First-principles data

When TiZrMg$_2$N$_4$ [P2/m, No. 10] is calculated with r²SCAN, the C46 is -43.7 GPa.
We ran r²SCAN on NiY$_3$Si$_3$ [C2/m, No. 12] and found that its Y-4d N(E$_F$) per eV per Y atom is 0.80, its Ni-3d N(E$_F$) per eV per Ni atom is 0.55 and its Si-3p N(E$_F$) per eV per Si atom is 0.27.
When YSe$_2$S [Cmcm, No. 63] is calculated with r2SCAN+rVV10, the spectral position of the reflectivity minimum is 430 nm and the reflectance at the dip is 42 %.
When BaYNi2P2 [P-3m1] is calculated with r²SCAN, the real part of the relative permittivity at 633 nm is -0.97 and the imaginary permittivity ε″ at 633 nm is 9.0.
When Zn$_2$Cu$_3$Ca$_4$As$_5$ [P6$_3$/mmc, No. 194] is calculated with r²SCAN, the valence-band separation E$_{v1}$ − E$_{v2}$ is 0.00 eV.
We ran r2SCAN+U+rVV10 shifted to the HSE06 gap on vanadium(II) bromide [P$\bar{3}$m1, No. 164] and found that its direct absorption onset at α = 1 μm⁻¹ is 4.19 eV, its calculated blueshift of the absorption onset from the bandgap is 0.09 eV, its direct absorption onset at α = 10 μm⁻¹ is 5.37 eV, its 589 nm absorption coefficient due to k-conserving transitions is 0.00 per μm and its η$_{max}$ of an ideal 0.5 μm thick solar cell (direct transitions only) is 0.0 %.
We ran r²SCAN on Ru$_2$LiKO$_8$ [C2/m, No. 12] and found that its volume per atom is 15.7 A^3/atom.
When Ag$_3$La$_5$ [P6$_3$/mcm, No. 193] is calculated with r²SCAN, the average Bader volume of La is 29.4 Å³ and the average Bader volume of Ag is 33.4 Å³.
When GaInSe$_3$ [Cmc2$_1$, No. 36] is calculated with r2SCAN+rVV10, the Ga quadrupolar coupling constant C$_Q$ (absolute value) is 13.6 MHz and the maximum gallium nuclear quadrupole resonance (NQR) frequency is 7.61 MHz.
We ran r²SCAN on ZnTiHf [I4mm, No. 107] and found that its spectral position of the reflectivity minimum is 700 nm and its reflectance at the dip is 51 %.
When Au$_2$Cu$_4$Y$_3$ [C2/m, No. 12] is calculated with r²SCAN, the energy width ΔE of the hyperbolic window is 0.00 eV and the average interband dielectric loss factor ε″ over the 800–2500 nm band is 42.
We ran r²SCAN on PtMgSi [Pnma, No. 62] and found that its formation enthalpy is -0.77 eV per atom.